We ran LDA on the (11-20) surface plane of PdNi6 in R-3m, #166 (5.0 Å thick) and found that its work function is 4.69 eV.
We ran r2SCAN on the (100) surface plane of MnCo5Ga2 in I4/mmm, #139 (4.0 Å thick) and found that its work function is 4.58 eV.
When the (110) surface plane of Zr4RuRh in P4/mmm, #123 (9.3 Å thick) is calculated with r²SCAN+rVV10, the work function is 3.97 eV.
When the (010) surface of ScZr2Au6 in C2/m (7.7 Å film) is calculated with HISS, the work function is 4.57 eV.
We ran optB88-vdW on the (100) surface of Co3Ga2Ge2 in Immm (3.9 Å film) and found that its work function is 4.90 eV.
We ran TASK on the (010) surface plane of HfAu5 in Cmmm, #65 (12.0 Å thick) and found that its work function is 4.55 eV.
When the (11-20) surface plane of Ir3Zn in P-6m2, #187 (8.2 Å thick) is calculated with MVS, the work function is 4.38 eV.
We ran HSE12 on the (10-10) surface plane of LaCu3Ge2 in P63/mmc, #194 (10.6 Å thick) and found that its work function is 4.30 eV.
We ran r²SCAN+SOC on the (11-20) surface of Ti3TaIn2 in P-3m1 (9.3 Å film) and found that its work function is 4.55 eV.
When the (10-10) surface plane of Sc4Rh2CuZn in R-3m, #166 (6.6 Å thick) is calculated with WC, the work function is 2.92 eV.
When the (11-20) surface plane of Co3AgCu2 in P3m1, #156 (3.8 Å thick) is calculated with PBEsol, the work function is 4.43 eV.
We ran HSE06 on the (100) surface plane of Ir4Ni in I4/m, #87 (14.9 Å thick) and found that its work function is 5.04 eV.
We ran vdW-DF2 on the (100) surface plane of NiCu2Al in I4/mmm, #139 (5.3 Å thick) and found that its work function is 4.83 eV.
When the (100) surface plane of SrAg4Ge2 in Cmmm, #65 (11.0 Å thick) is calculated with PBEsol, the work function is 4.04 eV.
We ran PBEsol on a (100) film of VGeSb (about 7 Å thick (on the ordered crystal's own axes)) and found that its work function is 4.47 eV.
We ran r2SCAN on the (100) surface plane of BaSr3Sb2O in I4mm, #107 (12.4 Å thick) and found that its work function is 2.85 eV.